Calculated properties

AlF<sub>3</sub>(11-20) [R-3c] deposited on BaTiO<sub>3</sub>(110) [P4mm]
functional: r2SCAN+rVV10
work of separation: 1.45 J/m²
shortest distance across: 1.82 Å
interface dipole: 3.29 eV

HoMg(110) [Pm-3m] deposited on NiSb(10-10) [P6<sub>3</sub>/mmc]
functional: r2SCAN+rVV10
work of separation: 2.70 J/m²
shortest distance across: 2.82 Å
contact potential: -0.94 eV

K<sub>2</sub>PdCl<sub>6</sub>(100) [Fm-3m] deposited on TiP<sub>2</sub>S<sub>6</sub>(110) [Fdd2]
functional: r2SCAN+rVV10
work of separation: 0.22 J/m²
shortest distance across: 2.24 Å
interface dipole: -0.83 eV

Al(111) on a MgO(110) substrate
functional: r2SCAN+rVV10
remark: this method failed a lab check: a work of adhesion's change between two substrates
work of separation: 2.00 J/m²
work of adhesion (at most twice the metal's surface energy): 2.00 J/m²
contact angle: 19 degrees

NbAs(101) [I4<sub>1</sub>md] deposited on Zr<sub>5</sub>Te<sub>6</sub>(10-10) [P-3m1]
functional: r2SCAN+rVV10
work of separation: 1.69 J/m²
shortest distance across: 2.66 Å
contact potential: 0.24 eV

ZrO<sub>2</sub>(110) [Pca2<sub>1</sub>] deposited on Ca<sub>2</sub>Si(011) [Pnma]
functional: r2SCAN+rVV10
work of separation: 1.88 J/m²
shortest distance across: 2.15 Å
interface dipole: -0.62 eV

LaZn<sub>5</sub>(10-10) [P6/mmm] deposited on Er<sub>2</sub>O<sub>2</sub>Se(0001) [P-3m1]
functional: r2SCAN+rVV10
remark: this method failed a lab check: work of separation
work of separation: 0.95 J/m²

AlInAs<sub>2</sub>(100) [P-4m2] [zincblende (110)] deposited on GeO<sub>2</sub>(110) [P4<sub>2</sub>/mnm]
functional: r2SCAN+rVV10
work of separation: 0.75 J/m²
shortest distance across: 1.83 Å
interface dipole: -1.53 eV

Mo(110) on a B-terminated VB<sub>2</sub>(0001) substrate
functional: r2SCAN+rVV10
remark: this method failed its lab check
work of separation: 5.61 J/m²
work of adhesion (at most twice the metal's surface energy): 5.61 J/m²
contact angle: 48 degrees

FePt(100) [P4/mmm] deposited on BP(110) [F-43m]
functional: r2SCAN+rVV10
remark: this method failed a lab check: work of separation
work of separation: 3.29 J/m²

Pd<sub>3</sub>Te<sub>2</sub>(010) [Cmcm] deposited on CoPt(100) [P4/mmm]
functional: r2SCAN+rVV10
work of separation: 2.79 J/m²
shortest distance across: 2.69 Å
contact potential: 0.15 eV

RuO<sub>2</sub>(100) [P4<sub>2</sub>/mnm] deposited on HfO<sub>2</sub>(111) [Fm-3m]
functional: r2SCAN+rVV10
remark: this method failed a lab check: work of separation
work of separation: 2.07 J/m²

ZrMo<sub>2</sub>O<sub>8</sub>(001) [C2/c] deposited on Si<sub>3</sub>N<sub>4</sub>(10-10) [P31c]
functional: r2SCAN+rVV10
work of separation: 1.28 J/m²
shortest distance across: 1.65 Å
interface dipole: -0.41 eV

VRh<sub>3</sub>(100) [Pm-3m] deposited on Nb<sub>3</sub>Au(100) [Pm-3n]
functional: r2SCAN+rVV10
work of separation: 5.18 J/m²
shortest distance across: 2.56 Å
contact potential: 0.51 eV

Pd<sub>4</sub>Se(100) [P-42<sub>1</sub>c] deposited on ZnS(110) [F-43m]
functional: r2SCAN+rVV10
remark: this method failed a lab check: work of separation
work of separation: 1.77 J/m²

CoPt(100) [P4/mmm] deposited on Cu(100) [Fm-3m]
functional: r2SCAN+rVV10
work of separation: 3.68 J/m²
shortest distance across: 2.36 Å
contact potential: 0.11 eV

Cu(111) on Cu2O(111) (cuprite structure)
functional: r2SCAN+rVV10
remark: this method failed a lab check: a work of adhesion's change between two substrates
work of separation: 2.01 J/m²
work of adhesion (at most twice the metal's surface energy): 2.01 J/m²
contact angle: 85 degrees

Ti<sub>5</sub>Te<sub>4</sub>(110) [I4/m] deposited on MgF<sub>2</sub>(100) [P4<sub>2</sub>/mnm]
functional: r2SCAN+rVV10
remark: this method failed a lab check: work of separation
work of separation: 0.31 J/m²

R-3m KSmS2(0001) on P21/m V2O5(001)
functional: r2SCAN+rVV10
work of separation: 0.60 J/m²
shortest distance across: 2.60 Å
interface dipole: -4.93 eV

SmRh(110) [Pm-3m] deposited on SrHCl(001) [P4/nmm]
functional: r2SCAN+rVV10
remark: this method failed a lab check: work of separation
work of separation: 0.46 J/m²

P-3m1 Sb2Te(0001) on P63mc ZnS(0001)A [4H polytype]
functional: r2SCAN+rVV10
remark: this method failed a lab check: work of separation
work of separation: 0.51 J/m²

VNi<sub>3</sub>(112) [I4/mmm] deposited on Ga<sub>2</sub>O<sub>3</sub>(0001) [R-3c]
functional: r2SCAN+rVV10
remark: this method failed a lab check: work of separation
work of separation: 1.97 J/m²

Al(001) on a TaSi<sub>2</sub>(10−11) substrate
functional: r2SCAN+rVV10
work of separation: 2.58 J/m²
work of adhesion (at most twice the metal's surface energy): 2.39 J/m²
contact angle: 0 degrees
spacing: 1.44 Å

TaN(10-11) [P-6m2] deposited on CoSn<sub>2</sub>(100) [I4/mcm]
functional: r2SCAN+rVV10
work of separation: 2.46 J/m²
shortest distance across: 2.50 Å
contact potential: -0.09 eV